Calculated properties

Task: estimate the r2SCAN+rVV10 result for AgTiP2S6 [C2].
Answer: volume per atom 21 Å³ per atom

Task: estimate the DFT-PBEsol result for a (010) slab of Ca₇CuZn₈O₁₆ [Pmn2₁].
Answer: surface energy per unit area 1.1 J/m2

Task: estimate the r2SCAN+U result for Cu₂ZrO₄ [I4₁/a].
Answer: density ρ 6.57 g/cc and energy above the convex hull of competing phases 34 meV per atom

Q: What does DFT-r2SCAN give for Ba2Hf2Si3O12 [P213]?
A: The density ρ is 5.53 g/cc, the energy above the convex hull of competing phases is 13 meV per atom and the E_coh is 6.81 eV per atom.

Task: estimate the r2SCAN+rVV10 result for a (112) slab of AgCuInGaS₄ [I4̄].
Answer: surface energy per unit area 0.8 J/m2

Task: estimate the an optimally tuned hybrid with spin-orbit coupling result for YAgF4 [P3].
Answer: theoretical bandgap 7.3 eV

Task: estimate the HSE06 with spin-orbit coupling result for InSe [P3̄m1].
Answer: difference between the direct and fundamental band gaps (HSE06+SOC) 0.00 eV and HSE06 energy gap without minus with spin-orbit interaction 0.03 eV

Task: estimate the mBJ result for ordered In₀.₅Ga₀.₅N [P4̄m2].
Answer: theoretical Eg^dir − Eg (mBJ) 0.00 eV

Task: estimate the DFT-r2SCAN result for La₄Nd₂O₉ [C2/m].
Answer: volume per atom 17 Å³ per atom

Task: estimate the DFT-r2SCAN result for LaReOsSi2 [I-4m2].
Answer: E_form -0.6 eV per atom

Task: estimate the DFT-r2SCAN result for a (100) slab of La₇Sc₈ThO₂₄ [P1̄].
Answer: surface energy per unit area 1.2 J/m2

Task: estimate the DFT-r2SCAN result for SiO2 [Cmc21].
Answer: E_form -3.0 eV per atom
Experiment gives SiO2 (crII) a formation enthalpy of -910.7 kJ/mol, or -3.1463 eV/atom (298.15 K).

Q: What does DFT-r2SCAN give for Hg₂Ir₂O₇ [Fd3̄m]?
A: The density ρ is 11.20 g/cc, the energy above the convex hull of competing phases is -40 meV per atom, the E_coh is 3.89 eV per atom and the N(EF) is 0.45 per eV per atom.

Task: estimate the rev-vdW-DF2 result for PtBr2F2 [P21/c].
Answer: density ρ 6.18 g/cc

Task: estimate the the study of a defect in HSE06 (on r2SCAN's structures) result for the point defect Mg_Li in Li₃Sb₂(PO₄)₃ [P2₁/c].
Answer: acceptor transition level of the defect above the valence band maximum (HSE06) 3.96 eV, min(ET − EV, EC − ET) for the deepest defect level in HSE06 1.14 eV and impurity donor depth below the bottom of the conduction band with the HSE06 hybrid functional 1.14 eV

Task: estimate the DFT-HSE06 result for NaGaSe₂ [I4̄2d].
Answer: theoretical bandgap 2.8 eV